TS1 along the solution-phase (water) Si-Si bond-cleavage path of SiH(SiH3)2-SiH3, a Si cluster model, by HF (1 further explicit water, etchant at 1 mol/L, associative path; at this point: Si-F forms and H transfer) was studied in ωB97M-V/SMD//B3LYP-D4, where its Si-Si Wiberg bond order (bond to the leaving group) equals 0.95, its intrinsic atomic orbital charge on the central Si equals 0.39 e, its intrinsic atomic orbital charge on the leaving Si equals 0.36 e and its Si-F Wiberg bond order (forming bond) equals 0.29.
Within ωB97M-V/SMD//B3LYP-D4, the first intermediate in the aqueous cleavage of the Si-Si bond of SiF3-SiH3 (a cluster model of silicon) by F⁻ with NH4⁺ (3 further explicit waters, etchant at 1 mol/L, its parts already together, associative path; at this point: adduct) is found to have a Si-Si Wiberg bond order (bond to the leaving group) of 0.90, an intrinsic atomic orbital charge on the central Si of 1.68 e and an intrinsic atomic orbital charge on the leaving Si of 0.27 e.